Compound	System	Method	Remark	Initial-state Ti 2p binding-energy shift caused by the defect (one atom 2.1 Å from the defect's centre) [eV]	Initial-state Hf 4f binding-energy shift caused by the defect (one atom 2.2 Å from the defect's centre, the lower in value of 2 sorts there) [eV]	Initial-state Hf 4f binding-energy shift caused by the defect (one atom 2.2 Å from the defect's centre, the higher in value of 2 sorts there) [eV]	Initial-state O 1s binding-energy shift caused by the defect (one atom 2.6 Å from the defect's centre) [eV]	Initial-state O 1s binding-energy shift caused by the defect (one atom 2.7 Å from the defect's centre, the lower in value of 2 sorts there) [eV]	Initial-state O 1s binding-energy shift caused by the defect (one atom 2.7 Å from the defect's centre, the higher in value of 2 sorts there) [eV]
O-enriched TiN(001)/monoclinic HfO2(010)/TiN(001) heterostructure (O excess of 3.7 nm⁻²)	H on O's site (2.0 Å into the monoclinic HfO2(010) from the electrode's outer plane; nearest its centre are H at 0.0 Å, Ti at 2.1 Å and Hf at 2.2 Å) in a stack	PBEsol on r2SCAN geometries	atoms' shifts narrowly missed their lab check; one small model of the interface	-0.44	0.07	0.15	0.16	0.09	0.16